First-principles data

[MS-B86bl] CaO11Sb2Ta2 (#8): theoretical minimum vertical band gap = 2.428 eV
[N12] aluminum bismuth oxide (AlBiO3) (#12), in the ScBiO3 lattice: CBM effective mass = 0.85 m0
[r2SCAN+D3(BJ)] C18H12F4 (#2), +1% strain applied along the [010] axis: total energy per atom referenced to zero strain = 0.073 meV/atom, uniaxial stress (tension positive) = 0.068 GPa
[SevenNet-l3i5+D3(BJ) (machine-learned potential)] C12H8O4S4 (#20), +2.4% (001) biaxial strain, out-of-plane dimension fixed: total energy per atom referenced to zero strain = 1.817 meV/atom, half-trace of the in-plane stress tensor (compression negative) = 0.946 GPa
[HSE06] barium strontium silver antimonide (BaSrAgSb) (#216), in the BaSrAgBi lattice: mean nearest-neighbour distance = 3.580 Å, mean Sb-site bond distance (CN = 8) = 3.580 Å
[optB88-vdW] intermetallic PtCu3 (#25), -2% strain applied along the [010] axis: N(E) within ~0.2 eV of EF = 0.319 states/eV per atom, mean Fermi velocity ⟨vF⟩ = 6.501 10⁵ m/s
[PBEsol] Cd8SeTe7 (#25): theoretical minimum vertical band gap = 0.546 eV
[SCAN+rVV10] BaNiO6SbSr (#216), +2% (001) biaxial strain: N(E) within ~0.2 eV of EF = 0.172 states/eV per atom